Calculated properties

Formula  Symmetry  Functional  Electronic density of states near the Fermi level (within about 0.2 eV) [states/eV per atom]
Rh2Ir3Pt3  C222, No. 21  HISS  0.808